Simulation summary

r2SCAN+rVV10 gives PtTiSe₄ in P3̄m1, #164 a density of states within about 0.4 eV of the Fermi level of 0.260 states/eV per atom.
GGA-PBE gives the neutral point defect V_Al in AlGaNAs in R3m, #160 (cell size N_atoms = 28) a mean outward shift of the defect site's first shell of neighbours of 0.560 Å and a largest shift of a host atom of 0.566 Å.
HSE gives the (110) surface of GeSiO4 in C2221 (15.2 Å film) an electron affinity of 3.8 eV.
GGA-PBEsol gives zirconium dioxide in P4₂/nmc, #137 a formation energy of -3.5 eV/atom. As measured, ZrO2 (phase not stated) has a formation enthalpy of -1101.3 kJ/mol, or -3.8047 eV/atom (298 K).
GGA-PBE gives NiIr in P4/mmm an elastic Debye temperature of 401.6 K.
DFT-LDA gives PbSn₃Si₄C₅Ge₃ in Pm, #6 (remark: doubtful: it includes the strain energy of another functional's geometry) an energy of mixing from Sn4Si4C5Ge3 and Pb4Si4C5Ge3 in the Pm structure of -15.59 meV/atom.
PET-MAD-S 1.6 (machine-learned potential) gives In5GaAl2Sb8 in Imm2 a longitudinal speed of sound in a polycrystal of 3.742 km/s, a transverse speed of sound in a polycrystal of 2.040 km/s and an elastic Debye temperature of 211.7 K.
DFT-LDA gives GeBiSbSe₄ in R3m, #160 (remark: doubtful: the gap is so narrow that the bands may be inverted) a hole mass (harmonic mean over directions) of 0.115 m_e.